- ordered In<sub>0.8</sub>Ga<sub>0.2</sub>P(11-20) surface (No. 160), 6.1 Å thick film: PBE (remark: doubtful: it includes the strain energy of another functional's geometry) surface energy 0.62 J/m2
- FeCo2Pt (Pmmm), (110) surface, 6.3 Å film: MACE-MPA-0 (machine-learned potential) surface energy 1.79 J/m2
- TiVCo<sub>2</sub>Si<sub>2</sub>(010) surface (No. 11), 5.4 Å thick film: LDA surface energy 3.19 J/m2
- Ti2NiSn (Ama2), (100) surface, 9.1 Å film: MACE-MPA-0 (machine-learned potential) surface energy 1.30 J/m2
- KMgBi (P4/nmm), (100) surface, 7.3 Å film: BLYP surface energy 0.34 J/m2
- L10 NiFe(110) surface (No. 123), 7.1 Å thick film: PBE surface energy 2.37 J/m2
- PdNi(10-10) surface (No. 166), 5.4 Å thick film: PET-OMat-S (machine-learned potential) surface energy 1.71 J/m2
- scheelite-type zirconium silicate(001) surface, 10.5 Å thick film: PBE (remark: doubtful: it includes the strain energy of another functional's geometry) surface energy 0.85 J/m2
- Nb<sub>3</sub>Ga<sub>2</sub>(100) surface (No. 127), 3.5 Å thick film: PET-OMat-S (machine-learned potential) surface energy 2.29 J/m2
- Mo<sub>2</sub>Fe(001) surface (No. 69), 19.3 Å thick film: PBE surface energy 2.94 J/m2
- Nb<sub>3</sub>V<sub>2</sub>N<sub>5</sub>(010) surface (No. 38), 7.1 Å thick film: PBE (remark: doubtful: it includes the strain energy of another functional's geometry) surface energy 2.99 J/m2
- In4GaTe5 (C2/m), (100) surface, 6.2 Å film: PBEsol surface energy 0.38 J/m2